DFT results

Q: What does r2SCAN give for decohesion at a (111) layer of interstitial hydrogen atoms in Al [Fm-3m, no. 225] (7.26 H per nm² or 1 per 2 primitive cells of the plane, neutral cell, cut between atomic planes 2.30 Å apart) (remark: not checked against measurements)?
A: The Griffith work of fracture after relaxation (both fracture surfaces together) is 1.163 J/m².

Q: What does RPBE on rescaled r2SCAN geometries give for (111) cleavage through a layer of substitutional Re on Cu sites in Cu [Fm-3m, no. 225] (4.52 Re per nm² or 1 per 4 primitive cells of the plane, neutral cell, cut between atomic planes 2.06 Å apart) (remark: not checked against measurements; may be of another magnetic state)?
A: The Griffith work of fracture after relaxation (both fracture surfaces together) is 2.62 J/m².